First-principles data

At the BEEF-vdW level, Co₃CuO [Pm3̄m] shows a B0 of 168 GPa.

According to PBEsol, AuZn₂ [Immm] has a B0 of 119 GPa.

According to HSE06, Bi₂La₂NiPd [P6̄m2] has a B0 of 77 GPa.

According to r2SCAN, MoNb₂Ru [P4/mmm] has a B0 of 239 GPa.

Measurements on CKN (NaCl type, Fm-3m) find a bulk modulus of 14.3 GPa. At the LDA level, orthorhombic CKN [Pmmn] shows a B0 of 22 GPa.

At the r2SCAN level, MnPd₂Sn [Fm3̄m] shows a B0 of 142 GPa.

At the PET-OMat-S (machine-learned potential) level, Y2Cd3Si2 [C2/m] (on the lattice of Y2Al3Si2) shows a B0 of 123 GPa.

According to SevenNet-0 (machine-learned potential), Ba₆O₁₅Pd₅ [R32] has a B0 of 84 GPa.

Experiment gives NbO2 (I41/a) a bulk modulus of 235 GPa. According to PBEsol, NbO₂ [I4₁/amd] has a B0 of 200 GPa.

At the r2SCAN level, Ta5Mo2 [C2/m] shows a B0 of 220 GPa.

At the PET-OMat-S (machine-learned potential) level, IrTa [Pnma] shows a B0 of 246 GPa.

At the rev-vdW-DF2 level, CdI2-type HfTe₂ shows a B0 of 29 GPa.

According to SevenNet-0 (machine-learned potential), BaO₆SnV₂ [P4/mmm] has a B0 of 153 GPa.

According to PBEsol, Co₄FePt [F4̄3m] (lattice parameters set to NbCo₄Pt values) has a B0 of 191 GPa.

According to PET-OMAD-S (machine-learned potential), Hg₅MgSe₅Te [Pmm2] has a B0 of 47 GPa.

At the GFN1-xTB (tight binding) level, AlAs₇B₆ [R3] shows a B0 of 137 GPa.

According to MACE-MPA-0 (machine-learned potential), CdCo₄Mg₂O₇ [R3m] has a B0 of 130 GPa.

According to r2SCAN, Al₂As₃In₄P₃ [P3m1] (lattice parameters set to In₄Ga₂P₃As₃ values) has a B0 of 68 GPa.

At the PET-OMat-S (machine-learned potential) level, Ca₅Cd [C2/m] shows a B0 of 18 GPa.

According to MACE-MPA-0 (machine-learned potential), Mn₂Ta₅ [C2/m] has a B0 of 248 GPa.

According to HSE06+D3(BJ), C12H18Cd2Cl4N6S2 [P-1] has a B0 of 13 GPa.

At the rigid-ion Morse (force field) level, GeO₃Zn [R32] shows a B0 of 199 GPa.

At the PBEsol level, KHgN3O6 [R3] shows a B0 of 22 GPa.

According to PBEsol, AuV [R3̄m] has a B0 of 197 GPa.